Calculated properties

Q: What does HSE06 give for hanawaltite (Hg7O3Cl2) (remark: without LO-TO splitting)?
A: The highest phonon wavenumber at q = 0 (without LO–TO splitting) is 576 cm-1.

Task: estimate the LDA result for InSc2S in R-3m (remark: without LO-TO splitting).
Answer: highest phonon wavenumber at q = 0 (without LO–TO splitting) 385 cm-1